When the point defect $\mathrm{Sr_{K}}$ in K$_{2}$Pt [Fm$\bar{3}$m] (sublattice concentration 1/16) is calculated with r2SCAN+D3(BJ)+SOC, the ΔE$_{sub}$ is -0.94 eV.
As measured, Ga0.5In0.5As (alloy, F-43m) has a band gap of 0.72 eV (polycrystal, 300 K, direct, n = 5e16 to 2.5e18 cm-3, photoconductivity). We ran GW (G0W0@r2SCAN) on ordered Ga$_{0.5}$In$_{0.5}$As [Pmc2$_{1}$] and found that its theoretical lowest direct bandgap is 0.759 eV.